Simulation summary

CuSbS2 in Pnma / the study of doping limits (r2SCAN+rVV10, against HSE06's band edges) / n-type doping limit below the conduction-band bottom: 0.766 eV / p-type doping limit above the valence-band top: 0.34 eV
sodalite-type Ca₄Al₆O₁₃ / the study of doping limits (r2SCAN, against HSE06's band edges) / n-type doping limit below the conduction-band bottom: -0.87 eV / p-type doping limit above the valence-band top: 1.14 eV
Ag₃Hg₂In₃Se₈ in P-4, No. 81 / the study of doping limits (r2SCAN+rVV10, against HSE06's band edges) / n-type doping limit below the conduction-band bottom: -0.343 eV / p-type doping limit above the valence-band top: 0.41 eV
CuHg₂InTe₄ in Pmn2₁, No. 31 / the study of doping limits (r2SCAN+rVV10, against HSE06's band edges) / n-type doping limit below the conduction-band bottom: 0.028 eV / p-type doping limit above the valence-band top: -0.06 eV
Li2HfO3 in C2/c / the study of doping limits (r2SCAN, against HSE06's band edges) / n-type doping limit below the conduction-band bottom: 0.65 eV / p-type doping limit above the valence-band top: 1.76 eV
HgSb₄Te₇ in P-3m1, No. 164 / the study of doping limits (r2SCAN+rVV10, against HSE06's band edges) / n-type doping limit below the conduction-band bottom: 0.106 eV
Li₂ZrN₂ in P-3m1, No. 164 / the study of doping limits (r2SCAN, against HSE06's band edges) / n-type doping limit below the conduction-band bottom: 0.01 eV
CuAu-I GaAlAs₂ / the study of doping limits (r2SCAN+rVV10, against HSE06's band edges) / n-type doping limit below the conduction-band bottom: -0.23 eV / p-type doping limit above the valence-band top: -0.51 eV / lower doping limit: -0.51 eV
Cu₄TiSe₄ in I-42m, No. 121 / the study of doping limits (r2SCAN+rVV10, against HSE06's band edges) / n-type doping limit below the conduction-band bottom: 0.95 eV / p-type doping limit above the valence-band top: -0.05 eV
Er₃InS₆ in Pnnm, No. 58 / the study of doping limits (r2SCAN, against HSE06's band edges) / n-type doping limit below the conduction-band bottom: -0.032 eV / p-type doping limit above the valence-band top: 0.03 eV
CsAgZrTe3 in P21/m / the study of doping limits (r2SCAN+rVV10, against HSE06's band edges) / n-type doping limit below the conduction-band bottom: -0.285 eV / p-type doping limit above the valence-band top: -0.59 eV
SnB₄O₇ in Pmn2₁, No. 31 / the study of doping limits (r2SCAN, against HSE06's band edges) / n-type doping limit below the conduction-band bottom: 2.30 eV / p-type doping limit above the valence-band top: 0.71 eV
AgCuCdSiSe4 in I-4 / the study of doping limits (r2SCAN+rVV10, against HSE06's band edges) / n-type doping limit below the conduction-band bottom: 0.66 eV / p-type doping limit above the valence-band top: 0.36 eV
SrCa₃O₄ in Pm-3m, No. 221 / the study of doping limits (r2SCAN, against HSE06's band edges) / n-type doping limit below the conduction-band bottom: 0.129 eV / p-type doping limit above the valence-band top: 0.04 eV
RbAlI₃ in P2₁/c, No. 14 / the study of doping limits (r2SCAN+rVV10, against HSE06's band edges) / n-type doping limit below the conduction-band bottom: 1.59 eV / p-type doping limit above the valence-band top: 0.49 eV
SrIn₂P₂ in P6₃/mmc, No. 194 / the study of doping limits (r2SCAN+rVV10, against HSE06's band edges) / n-type doping limit below the conduction-band bottom: -0.156 eV / p-type doping limit above the valence-band top: -1.14 eV
beta-TeO₃ / the study of doping limits (r2SCAN, against HSE06's band edges) / n-type doping limit below the conduction-band bottom: -2.06 eV / p-type doping limit above the valence-band top: 1.03 eV / lower doping limit: -2.06 eV
Mg₂InTaO₆ in R3, No. 146 / the study of doping limits (r2SCAN, against HSE06's band edges) / n-type doping limit below the conduction-band bottom: 1.79 eV / p-type doping limit above the valence-band top: 2.07 eV / lower doping limit: 1.79 eV
Ag₂W₂O₇ in P-1, No. 2 / the study of doping limits (r2SCAN, against HSE06's band edges) / n-type doping limit below the conduction-band bottom: 0.80 eV / p-type doping limit above the valence-band top: 0.52 eV
Sr₂P₂Se₆ in P2₁/c, No. 14 / the study of doping limits (r2SCAN+rVV10, against HSE06's band edges) / n-type doping limit below the conduction-band bottom: 0.86 eV
Hg₂GeSiP₄ in I-4, No. 82 / the study of doping limits (r2SCAN, against HSE06's band edges) / n-type doping limit below the conduction-band bottom: 0.13 eV / p-type doping limit above the valence-band top: 0.18 eV
AgCd2AlTe4 in I-42m / the study of doping limits (r2SCAN, against HSE06's band edges) / n-type doping limit below the conduction-band bottom: 0.48 eV / p-type doping limit above the valence-band top: 0.34 eV
CdBe₄Te₅ in I-4m2, No. 119 / the study of doping limits (r2SCAN+rVV10, against HSE06's band edges) / n-type doping limit below the conduction-band bottom: 1.00 eV / p-type doping limit above the valence-band top: -0.83 eV / lower doping limit: -0.83 eV
defect chalcopyrite CdAl₂Te₄ / the study of doping limits (r2SCAN+rVV10, against HSE06's band edges) / n-type doping limit below the conduction-band bottom: 0.55 eV / p-type doping limit above the valence-band top: 0.45 eV